Calculated properties

PET-OMAD-S (machine-learned potential) predicts that NaAgCdS2 (sodium silver cadmium sulfide) (P3m1) has an elastic stiffness c44 of 9.87 GPa, a largest normal-mode wavenumber at the simulation cell's Brillouin-zone center of 239.1 cm-1, a Hill-averaged Poisson ratio of 0.325, a longitudinal wave velocity of the polycrystalline aggregate of 3.435 km s⁻¹, a transverse sound velocity v_t of the polycrystalline aggregate of 1.747 km s⁻¹ and a Debye temperature Θ_D from the average sound velocity of 210.8 K.

r²SCAN predicts that intermetallic Ba2Ag2In (Immm) has an a of 4.944 Å, a unit-cell edge length b of 6.329 Å, a unit cell dimension c of 10.08 Å, a crystallographic density D_x of 6.371 g/cc, a mean nearest-neighbour (NN) spacing of 3.162 Å and a mean nearest-neighbour (NN) distance of silver for a coordination number of 10 of 3.331 Å.

PBEsol gives KNaCd2Sb2 (potassium sodium cadmium antimonide) (P-3m1) an enthalpy of formation of -0.33 eV per atom.

SevenNet-0 (machine-learned potential) gives Er2B3C2 (Cmmm) a volume of 11.7 Å^3/atom.

TM predicts that intermetallic AgRuRh2Co2 (Pm) (2 + 2 superlattice) (remark: doubtful: it includes the strain energy of another functional's geometry) has an enthalpy of formation of 0.23 eV per atom.

MS-B86bl gives intermetallic Cu2Al (Pnma) (remark: doubtful: it includes the strain energy of another functional's geometry) an enthalpy of formation of -0.24 eV per atom. As measured, Cu2Al (phase not stated) has a formation enthalpy of -16.5 kcal/mol (298 K).

LDA gives TaSeS (R3m) (2 + 2 superlattice) a volume of 19.3 Å^3/atom.

PBEsol gives Li2GeSe3 (Cc) a hole effective mass (harmonic mean over directions) of 0.541 mₑ.